hexagonal NbSi2 (P6_222), single additional In atom, in a Si site, the original Si pushed off it; DFT-r2SCAN; magnetic moment of In: 0 μB; relaxation volume: 26.7 Å³; shortest In-Si distance: 2.66 Å; shortest In-Nb distance: 2.73 Å